DFT results

According to DFT-PBEsol, RhMgSr2O6(100) (space group I4/m) (8.3 Å thick film) (remark: not the ground state; doubtful) has a net magnetic moment of 0.16 μB per atom.
According to DFT-PBEsol, the Fe_Zn defect (next to 4 Se) in Zn3SSe2 (space group P31m) (1 in every 18 substituted) has a net spin moment of the cell of 4.001 μB and a largest spin moment on one atom of 3.186 μB.
According to DFT-r2SCAN, the B_C defect in Au2V4CN (space group P-3m1) (1 in every 4 substituted) has a substitution energy of 0.90 eV.
According to r2SCAN+SOC, IrBa(11-20) (space group P6_3/mmc) (10.5 Å thick film) (remark: doubtful: it includes the strain energy of another functional's geometry) has a surface energy of 0.76 J/m².